Simulation summary

formula & space group & system & method & remark & result & measured \\
\hline
ordered Mg$_{0.8}$Zn$_{0.2}$O & No. 71 & - & LDA & - & B$_{0}$ 182 GPa & - \\
MgS$_{2}$SeZn$_{2}$ & No. 156 & neutral sulfur-site vacancy (next to 4 Zn), relative to the pure elements, supercell of 24 atoms & GGA-PBEsol & - & formation energy E$_{f}$ 3.65 eV & - \\
matlockite-type BaClH & - & (100)-oriented surface, 8.8 Å thick film & rSCAN & doubtful: it includes the strain energy of another functional's geometry & surface energy σ 0.47 J/m^2 & - \\
InAs & - & (001) film, about 14 Å thick, with P for the outermost As & GGA-PBE & - & near-Fermi-level density of states (DOS, window half-width ≈ 0.2 eV) 0.653 states/eV per atom & - \\
Ru2Ni2SiGe & P3m1 & (11-20) surface, 8.2 Å film & GGA-PBE & - & near-Fermi-level density of states (DOS, window half-width ≈ 0.2 eV) 0.903 states/eV per atom & - \\
intermetallic RuPb$_{2}$ & No. 136 & (100)-oriented surface, 16.8 Å thick film & GGA-PBEsol & doubtful & near-Fermi-level density of states (DOS, window half-width ≈ 0.2 eV) 0.427 states/eV per atom & - \\
zirconium molybdenum nitride (ZrMoN$_{2}$) & No. 187 & - & GGA-PBE & without LO-TO splitting & maximum zone-center phonon frequency (no LO-TO splitting) 524 1/cm & - \\
ordered Ba$_{0.25}$Ca$_{0.75}$ZrO$_{3}$ & No. 111 & - & GGA-PBEsol & - & electron effective mass m* 0.93 m_e & - \\
GeN$_{2}$Zn & No. 160 & (11$\bar{2}$0)-oriented surface, 8.1 Å thick film & HSE & - & computed band gap E$_{g}$ 1.26 eV & bulk GeN2Zn (Pna21): band gap = 3.2 eV \\
ordered W$_{0.5}$Mo$_{0.5}$Te$_{2}$ & No. 187 & - & HSEsol & - & computed widest band gap in the vicinity of the Fermi level 1.176 eV; computed HOMO-LUMO gap 1.176 eV & - \\
orthorhombic CW$_{2}$ & - & (001)-oriented surface, 10.4 Å thick film & AM05 & - & near-Fermi-level density of states (DOS, window half-width ≈ 0.2 eV) 0.632 states/eV per atom & - \\
intermetallic CoRhAl$_{2}$ & No. 123 & (110)-oriented surface, 10.4 Å thick film & GGA-PBE & - & net magnetic moment μ 0.07 μB/atom & - \\
intermetallic MnFe$_{2}$Pt$_{3}$Ni$_{6}$ & No. 25 & substitutional lithium impurity at the nickel site (site 1 of 6), 16.7% Li-doped & GGA-PBEsol & - & lattice parameter a 3.634 angstrom; b-axis lattice constant 3.593 angstrom; c 11.10 angstrom; average distance from the dopant site to its 12 nearest neighbors 2.593 angstrom; relative change in volume per atom 0.366 % & - \\
ordered V$_{6}$Cd$_{0.5}$Hg$_{0.5}$Ge & No. 202 & - & GGA-PBE & - & V/N 14.4 Å3/atom & - \\
Ge$_{2}$Sc$_{2}$Se$_{5}$ & No. 164 & isolated sheet, 2 layers thick & LDA & - & electron affinity χ 5.22 eV & - \\
molybdenum tungsten sulfide (MoW$_{2}$S$_{6}$) & No. 8 & isolated sheet, 2 layers thick & GGA-PBE & - & reciprocal of the direction-averaged inverse hole effective mass 1.101 m_e & - \\